First-principles data

Crystal	Case	Method	Remark	Density of atomic contacts across the interface between film-side Hf and electrode-side Si [per nm²]	Length of the shortest contact between hafnium in the film and silicon in the electrode [angstrom]	Average contact length d_avg from hafnium in the film to silicon in the electrode [angstrom]
Pca2_1 Hf₀.₅Zr₀.₅O₂(001) ferroelectric capacitor with Si-terminated CoSi₂(001) electrodes under short-circuit boundary conditions	8 cation planes thick, ordered alloy, fluorite-type CoSi2 strained to fit the film, abrupt single-domain model, polarization counted from cubic fluorite, with 1/2 O added and 1/2 H added for each outermost cation at its top interface, polarized away from the top interface, at the interface that the polarization points toward	r²SCAN+rVV10	not checked against measurements; the electrode is strained by up to 5.1%; an electrode reconstructed	15.1	2.86	2.99